isotropic Eliashberg theory in r2SCAN run on Mg2Cu3Be (space group P63/mmc) finished: r2SCAN superconducting transition temperature from isotropic Eliashberg theory including any spin-orbit correction = 0.0 K
isotropic Eliashberg theory in r2SCAN run on rocksalt scandium monosulfide (space group Fm-3m), spin-orbit: if heavy finished: r2SCAN superconducting transition temperature from isotropic Eliashberg theory including any spin-orbit correction = 8.2 K
isotropic Eliashberg theory in r2SCAN run on Ni2In3 (space group P-3m1) finished: r2SCAN superconducting transition temperature from isotropic Eliashberg theory including any spin-orbit correction = 0.0 K
isotropic Eliashberg theory in r2SCAN run on Mg3Ni2Ga (space group Fd-3m) finished: r2SCAN superconducting transition temperature from isotropic Eliashberg theory including any spin-orbit correction = 0.0 K